First-principles data

adsorbate-free Mo(110), surface Mo atom (bonded to H and 10 Mo; level with the adsorbate-free surface's top heavy atom) beside intact adsorbed Ta(NtBu)(NEt2)3, coverage 0.65 per nm² by r2SCAN on r2SCAN+rVV10 geometries -> Mo Bader charge (ground state) 0.04 e, atoms-in-molecules (AIM) charge on Mo with the core vacancy present and its charge counted -0.39 e